First-principles data

CdMg2Se6Zn3 [P3m1] was studied in HLE17, where its calculated band gap equals 2.2 eV.
Within DFT-PBEsol, SrPt3P [I4mm] (remark: without LO-TO splitting) is found to have a top optical phonon of 407 cm-1.
Within DFT-r2SCAN, CCuNSe [P6_3mc] is found to have an energy of formation of 0.2 eV/atom.
Fe3Ni3SbAs2 [P-62m] was studied in DFT-PBEsol (remark: not the ground state), where its volume equals 13 Å³/atom.
Within DFT-r2SCAN, MgCdZnTe2Se [C2] is found to have a mean electronic relative permittivity of 6.357 and a long-wavelength refractive index (mean over directions) of 2.521.
CoRuY4 [I422] was studied in r²SCAN+rVV10, where its density of states within about 0.4 eV of the Fermi level equals 0.966 states/eV per atom.
Y6NbS12 [R-3] was studied in DFT-PBEsol, where its bulk modulus equals 70 GPa.
CaRhGa [P4/nmm] was studied in DFT-HSE06, where its elastic constant C33 equals 69.92 GPa, its elastic constant C44 equals 30.44 GPa, its Poisson's ratio (Hill average) equals 0.224, its longitudinal speed of sound in a polycrystal equals 4.394 km/s, its transverse speed of sound in a polycrystal equals 2.621 km/s and its elastic Debye temperature equals 311.1 K.
Ag2CdSnTe4 [I-42m] was studied in DFT (LDA) (remark: doubtful: it includes the strain energy of another functional's geometry), where its energy of formation equals -0.1 eV/atom.
Within DFT-PBEsol, Be3HgTe4 [P-43m] (remark: doubtful) is found to have a mean electronic relative permittivity of 9.334 and a long-wavelength refractive index (mean over directions) of 3.055.
Within HSE12s, LiMg3O4Rb [Cm] (on the lattice of RbLiCd3O4) is found to have a calculated smallest direct gap of 4.391 eV.
KNaTl2Cl4 [P2/m] (on the lattice of KNaTl2Br4) was studied in DFT-r2SCAN, where its calculated band gap equals 3.9 eV.